Computed values

Re(0001) with 5.7 Cl per nm² on its terrace, etch step *ReCl2 + *Cl → ReCl3(g) (the Re is an adatom, and takes Cl from the terrace), 1.05 nm² cell; r2SCAN+rVV10; interatomic Re-Cl distance in the activated complex (bond made by the reaction) 2.55 Å; Re–Cl distance at the saddle point, shorter of two bonds broken by the reaction 3.00 Å; Re–Cl distance at the saddle point, longer of two bonds broken by the reaction 4.50 Å; lower bound on the imaginary-mode wavenumber of the transition state 79 cm^-1